an intermediate of the gas-phase ligand exchange Ti(N(CH3)2)2Cl2 + SiH2Cl2 → Ti(N(CH3)2)Cl3 + SiH2ClN(CH3)2, singlet, with both the old and the new bonds by ωB97X-D3(BJ) -> d(Ti–N) for the bond broken by the reaction 2.05 Å, Ti–N Mayer BO (bond cleaved in the reaction) 0.65, d(Si–Cl) for the bond broken by the reaction 2.16 Å, Si–Cl Mayer BO (bond cleaved in the reaction) 0.82, titanium–chlorine distance for the bond that the reaction forms 2.58 Å, Mayer bond order of the new Ti–Cl bond made by the reaction 0.48
an intermediate of the gas-phase reaction Ti(N(CH3)2)4 + Si(NH2)4 → Ti(N(CH3)2)3(NH2) + Si(NH2)3(N(CH3)2), singlet, with both the old and the new bonds; second reactant: a molecular model of an amino group; surface modeled: silicon nitride by ωB97X-D3(BJ) -> d(Ti–N) for the bond broken by the reaction 2.23 Å, Ti–N Mayer BO (bond cleaved in the reaction) 0.39, d(Si–N) for the bond broken by the reaction 1.79 Å, Si–N Mayer BO (bond cleaved in the reaction) 0.98, titanium–nitrogen distance for the bond that the reaction forms 2.32 Å, Mayer bond order of the new Ti–N bond made by the reaction 0.38
protonolysis reaction Ti(NH2)Cl3(g) + NH3(g) → Ti(NH2)2Cl2(g) + HCl(g) by ωB97X-D3(BJ) -> Ti-N bond length in the first product (bond formed by the reaction) 1.85 Å, Mayer bond order of the new Ti-N bond in the first product 1.24, Hirshfeld partial charge on the Ti atom of the first product 0.51 e, interatomic distance R(H-Cl) of the newly created bond in the second product 1.28 Å, Mayer bond order of the second product's new hydrogen–chlorine bond 0.99